formula, symmetry, system, functional, workfunction [eV]
α-Ta5Si3, I4/mcm, "(112) surface, ending in Ta over 4 Si", r2SCAN, 4.5
TbMn6Sn6, P6/mmm, "(0001) surface, ending in 2 Sn over Sn", r2SCAN, 4.5